Computed values

MACE-MPA-0 (machine-learned potential) run on Y2Co4Si3P (P4mm, No. 99), neutral Si-site vacancy (VSi) (site 3 of 3), vs. pure elements, 40 atoms/cell finished: E_f = 3.13 eV
SG4 run on HfTa2Nb2C5 (C2/m, No. 12), neutral C self-interstitial (C(i)), vs. pure elements, 30 atoms/cell (remark: doubtful: it includes the strain energy of another functional's geometry) finished: E_f = 4.55 eV